DFT results

Crystal & Symmetry & Case & Method & Electric quadrupole splitting at the gold nucleus [mm/s] & V$_{zz}$(Au) [×10²¹ V/m²] & EFG asymmetry parameter η at the Au site \\
\hline
Mg17AuAl11 & Cm & 197Au Mössbauer spectrum & DFT (r2SCAN) & 0.43 & 3.94 & 0.46 \\